copper (Cu) [Fm-3m], (650) facet, unreconstructed, vicinal to (110) by r2SCAN+rVV10 on rescaled PBEsol geometries (remark: not checked against measurements) → surface energy σ 2.1 J/m^2 [measured: Cu (fcc, Fm-3m): mean surface energy = 1.7 J/m²]
isolated Cr atom on suspended single-layer h-BN containing a V_B, strained 4% biaxially in tension by HSE06+rVV10 on r2SCAN+rVV10 geometries (remark: not checked against measurements; leaving the opening costs more) → penetration barrier through the sheet from the landing site 0.64 eV
gas-phase dissociation CF3CH2OH⁻ (in loosely held pieces) → CF3CHOH⁻ (rearranged) + H, parent molecule: 2,2,2-trifluoroethanol by ωB97M-V//ωB97X-D3(BJ) (remark: not checked against measurements; the ion is at best metastable) → ΔE of dissociation at 0 K 1.39 eV
O interstitial in a TaN(001)/amorphous HfO₂/TaN(001) stack, 2.1 Å from the electrode's outer plane at interface 1, 8.0×10¹³ per cm² by LAK (remark: one site in one model; not checked against measurements) → ΔEf at the gate-electrode Fermi level, O₂ molecules as reference -5.27 eV
amorphous indium gallium zinc oxide with an atomic ratio of In:Ga:Zn = 4:2:3, nearest metal to an H on metal at interstitial H (charge -1) by r2SCAN ΔSCF (remark: not checked against measurements; a learned potential made the glass; without the cell's charged background, about 0.2 eV higher per unit of positive charge; some sites include a lasting rearrangement of the glass; most sites probably have a lower form) → mean shift in In 3d core-electron binding energy (ΔCEBE) across 14 sites where the atom is indium, measured from that element's average in the defect-free film -0.08 eV, ΔEB(In 3d) relative to the In average in the defect-free film (minimum of 14 In sites) -0.42 eV, shift in In 3d core-electron binding energy (ΔCEBE) from the In average of the film without defects, maximum of 14 indium sites 0.23 eV, In 3d XPS binding energy shift from the indium average of the defect-free film, mean of the 6 sites coordinated to 4 O and 1 H -0.07 eV, In 3d XPS binding energy shift from the indium average of the defect-free film, mean of the 8 sites coordinated to 5 O and 1 H -0.08 eV, mean shift in Zn 2p core-electron binding energy (ΔCEBE) across 7 sites where the atom is zinc, measured from that element's average in the defect-free film -0.03 eV
monoclinic (P21/c) ZrO₂ with La on 6.25% and Al on 6.25% of cation sites and compensating vacancies on 3.12% of O sites, stress-free, one quasi-random Zr28La2Al2O62 cell by DFT-PBEsol → mean strain-clamped static permittivity, electronic plus ionic 21.3, lowest principal static dielectric constant at constant strain 18.4, middle principal static relative permittivity at fixed strain 21.6, largest principal static dielectric constant at fixed strain 24.0
amorphous indium gallium zinc oxide with an atomic ratio of In:Ga:Zn = 1:3:6, O atom (bonded to 1 In, 1 Ga and 2 Zn; to 1 In, 1 Ga and 1 Zn without the defect; 2.59 Å from the defect) at an O vacancy holding one H (charge -1; as H on metal; the missing O was bonded to 2 Ga and 2 Zn; nearest metals Ga at 1.3 Å, Zn at 1.8 Å, Zn at 2.0 Å, Zn at 3.1 Å and Ga at 3.6 Å) by HSE06 on r2SCAN geometries (remark: such values missed their lab check; a learned potential made the glass; metals trap two of the electrons, and in HSE06 such forms are almost never as stable as charge +1; includes a lasting rearrangement of the glass) → ¹⁷O NMR quadrupolar coupling parameter C_Q -2.86 MHz
Al(110) + 8.9 Br/nm² (adsorbed on the bare surface), reaction HBr(g) → Br(surface) + 1/2 H2(g), 0.90 nm² cell by RPBE//r2SCAN+rVV10 (remark: r2SCAN+rVV10 missed its lab check; a rebuilt layer, which a real surface needn't reach) → ΔEr averaged over coverage from 0 to this value -1.11 eV
beta-silicon carbide, interstitial arsenic atom (Asᵢ), charge +1, 2 unpaired electrons by DFT-HSE06 → As–Si distance to the 3 nearest Si neighbors 2.20 Å, 4th shortest As–Si interatomic distance 2.22 Å
amorphous HfO2 with 6.7 OH per nm², full inhibitor layer of hexafluoroacetylacetone (enol) (bound by Hhfac + OH* → C5HO2F6* + H2O), 1.19 nm² cell, 2.5 molecules per nm² by ωB97M-V//r2SCAN+rVV10 (remark: r2SCAN+rVV10 missed its lab check on layers' densities and losses; one patch of a glass that a learned potential made) → mean ΔEr per molecule -0.95 eV, energy change on re-adsorption of the most loosely bound inhibitor molecule -0.92 eV
α-alumina, carbon at the aluminum position (C_Al), charge 0, spin 1/2, about C3 symmetry, nucleus: C with 3 O at 1.40 Å, part of the defect and with the most spin by r2SCAN on HSE06 geometries → Voronoi atomic spin population ρ 0.722 electrons
gaseous HfCp(OMe), name: (cyclopentadienyl)(methoxo)hafnium by B2GP-PLYP-D3(BJ)//ωB97X-D3(BJ) → E(triplet) − E(singlet) 0.22 eV
single oxygen vacancy flanked by 2 N that substitute for 2 O, near the interface of amorphous HfO₂ on amorphous In₂O₃, 2.0 Å into the amorphous HfO2 from interface 1 by DFT-HSE06 (remark: one site in one model) → net spin polarization N↑ − N↓ in charge state +4 2 μ_B, highest Hirshfeld atomic spin density, on N, q = +4 0.82 μ_B
surface-hydroxylated m-ZrO₂(-111) (4.5 OH_br/nm²), F atom (bonded to C; one of 6 alike) of intact adsorbed hexafluoroacetylacetone (enol), coverage 0.75 per nm² by PBEsol ΔSCF on r2SCAN+rVV10 geometries (remark: not checked against measurements; at best metastable, as a reacted form is lower; a bond of the surface opens) → F 1s XPS chemical shift from F in the 1.34 Å F–C bond of gas-phase hexafluoroacetylacetone (Hhfac) -1.71 eV
amorphous organosilicate dielectric (SiCOH) averaging 0.33 methyl groups per silicon atom (simulated as Si₃₀C₁₀O₅₅H₃₀), reaction Si-CH3 + H2O → Si-OH + CH4 of one molecule with one Si-CH3 bond, at one 1.83 Å bond picked for a low transition state, with the attacked Si bonded to 3 O and 1 C, and the leaving C to 3 H and 1 Si at angles of 110°, 111° and 112° to the bond, in the product by r2SCAN+rVV10 (remark: the glass is a bond-switching model) → atoms-in-molecules (AIM) charge on the Si undergoing attack 3.26 e, q_Bader(O of the molecule) -1.46 e
the gas-phase oxidative addition Ir(MeCp) + CH4 → IrH(MeCp)(CH3) by ωB97X-D3(BJ) → interatomic distance of the former C–H bond in the product 2.48 Å, C-H Mayer BO (cleaved bond, product) 0.03, product Ir-C bond length (bond formed by the reaction) 2.05 Å, MBO of the newly formed Ir–C bond in the product 0.97, product Ir-H bond length (bond formed by the reaction) 1.61 Å, MBO of the newly formed Ir–H bond in the product 0.94